Computed values

Within revPBE+D3, EuCdGeS4 [No. 40] is found to have a μ_spin(Eu) of 6.74 μB.